Simulation summary

a Si vacancy near the interface of HfO2/SiO2 on Si(001), 7.2 Å into the Si from interface 1, the upper (001) face of Si against SiO2, at a site bonded to 4 Si by hybrid DFT (HSE06) (remark: one site in one model; one charge is only metastable; a nearby site is lower; a lower state of another sort isn't counted; this method missed its lab check) => vertical transition level relative to the Si valence band maximum, q = +2 → +1 0.03 eV, structural relaxation energy after vertical charging, q = +2 to q = +1 0.15 eV, vertical transition level relative to the Si valence band maximum, q = +1 → +2 -0.30 eV, structural relaxation energy after vertical charging, q = +1 to q = +2 0.18 eV, mass-weighted distortion ΔQ (+2/+1) 2.2 amu^½ Å
interstitial H near the interface of Si3N4 on Si(111), 0.6 Å into the amorphous Si3N4 from interface 1, bonded to 1 N at charge +1, bonded to 1 Si at charge -1 by hybrid DFT (HSE06) (remark: one site in one model; a metastable level; its rebonding leaves an atom further out short of a bond; this method missed its lab check; includes rebonding) => vertical transition level relative to the Si valence band maximum, q = 0 → -1 1.06 eV, structural relaxation energy after vertical charging, q = 0 to q = -1 0.44 eV, mass-weighted distortion ΔQ (0/-1) 2.5 amu^½ Å